Task: estimate the HSE06//r2SCAN+rVV10 result for the removal of one surface atom as SiCl4(g) on OH-terminated a-SiO₂ with 5.5 HCl/nm² adsorbed (rearranged structure) (1.45 nm² surface cell) (remark: not checked against measurements; a rebuilt layer, which a real surface needn't reach; an upper bound; one patch of a glass that a learned potential made).
Answer: removal energy at the easiest site found, with any ligands taken from the surface 1.55 eV

Q: What does r2SCAN+rVV10 give for the removal of one surface atom as AlF3(g) on initially clean amorphous Al₂O₃ after adsorption of 14.4 HF/nm² (1.11 nm² surface cell) (remark: not checked against measurements; a rebuilt layer, which a real surface needn't reach; an upper bound; one patch of a glass that a learned potential made; the slab may be too thin)?
A: The removal energy at the easiest site found, with any ligands taken from the surface is 3.15 eV.

Task: estimate the r2SCAN+rVV10 result for the removal of one surface atom as SiCl(g) on Si(100)-(2×1) with one OH and one H on each dimer, all OH on the same side of the dimer row, after replacing 0.8 OH per nm² by Cl (1.18 nm² surface cell) (remark: not checked against measurements; an upper bound).
Answer: removal energy at the easiest site found, with any ligands taken from the surface 6.20 eV

Q: What does RPBE//r2SCAN+rVV10 give for the removal of one surface atom as SiCl2(g) on Si₀.₅Ge₀.₅(100) with 13.1 O atoms per nm² adsorbed onto its 2×1 phase of doubly Cl-occupied dimers (one Cl on each atom) (1.23 nm² surface cell) (remark: not checked against measurements; a rebuilt layer, which a real surface needn't reach; an upper bound; one random arrangement of the alloy)?
A: The removal energy at the easiest site found, with any ligands taken from the surface is 3.59 eV.

Q: What does rev-vdW-DF2//r2SCAN+rVV10 give for the removal of one surface atom as H2O(g) on initially bare bixbyite In2O3(111), after adsorbing 5.1 HCl per nm² (1.78 nm² cell) (remark: not checked against measurements; a rebuilt layer, which a real surface needn't reach; an upper bound)?
A: The removal energy at the easiest site found, with any ligands taken from the surface is 0.85 eV.

Q: What does RPBE//r2SCAN+rVV10 give for the removal of one surface atom as Ni(g) on initially bare NiAl(110), after adsorbing 1.1 Br per nm² (0.92 nm² cell) (remark: not checked against measurements; an upper bound)?
A: The removal energy at the easiest site found, with any ligands taken from the surface is 4.83 eV.

Q: What does r2SCAN+rVV10 give for the removal of one surface atom as TiF4(g) on rutile TiO₂ with 2.6 substitutions per nm² (2 F for one O) on its originally clean (110) facet (1.15 nm² surface cell) (remark: not checked against measurements; an upper bound; sensitive to the slab's thickness)?
A: The removal energy at the easiest site found, with any ligands taken from the surface is 5.10 eV.

Task: estimate the r2SCAN+rVV10 result for the removal of one surface atom as ZrF4(g) on pristine monoclinic ZrO₂(-111) slab after swapping 3.0 O atoms per nm² for 2 F atoms each (1.33 nm² surface cell) (remark: not checked against measurements; an upper bound).
Answer: removal energy at the easiest site found, with any ligands taken from the surface 6.65 eV

Task: estimate the HSE06//r2SCAN+rVV10 result for the removal of one surface atom as NH3(g) on HF-dosed β-Si₃N₄(0001) with 6.0 nm⁻² NH₂ and 6.0 nm⁻² NH, at HF coverage 2.7 nm⁻² (1.50 nm² surface cell) (remark: not checked against measurements; an upper bound).
Answer: removal energy at the easiest site found, with any ligands taken from the surface 0.31 eV

Task: estimate the rev-vdW-DF2//r2SCAN+rVV10 result for the removal of one surface atom as MoCl4(g) on molybdenum (100) surface, bare before adsorption, with 10.1 × 10¹⁴ Cl atoms/cm² adsorbed (0.79 nm² surface cell) (remark: not checked against measurements; an upper bound; r2SCAN+rVV10's magnetism here may be an artefact).
Answer: removal energy at the easiest site found, with any ligands taken from the surface 6.66 eV

Task: estimate the RPBE//r2SCAN+rVV10 result for the removal of one surface atom as GeBr2(g) on Br-adsorbed Ge(100) (θ = 6.3 Br/nm², clean starting surface: p(2×2), buckled dimers) (1.28 nm² surface cell) (remark: not checked against measurements; an upper bound).
Answer: removal energy at the easiest site found, with any ligands taken from the surface 1.63 eV

Q: What does HSE06//r2SCAN+rVV10 give for the removal of one surface atom as H2O(g) on OH-terminated a-InGaZnO₄ with 3.4 HF/nm² adsorbed (rearranged structure) (1.16 nm² surface cell) (remark: not checked against measurements; a rebuilt layer, which a real surface needn't reach; an upper bound; one patch of a glass that a learned potential made)?
A: The removal energy at the easiest site found, with any ligands taken from the surface is 1.07 eV.